DFT results

Task: estimate the DFT-r2SCAN result for Pb4SnSe2Te3 in C2/m.
Answer: CBM effective mass 0.20 m_e

Q: What does TASK give for PbMn2Br6 in C2/m?
A: The CBM effective mass is 0.95 m_e.

Q: What does SG4 give for RbGeF2Cl in P21/m?
A: The CBM effective mass is 1.05 m_e.

Task: estimate the DFT-PBEsol result for potassium silver antimonide (K₃Ag₃Sb₂) in #166.
Answer: CBM effective mass 0.24 m_e